Calculated properties

InGaTeS [R3m] was studied in PBE+D3(BJ) (remark: doubtful: the cell and its end members may not have kept one structure), where its mixing enthalpy with respect to R3m InGaS₂ and R3m InGaTe₂ equals 94.78 meV atom⁻¹.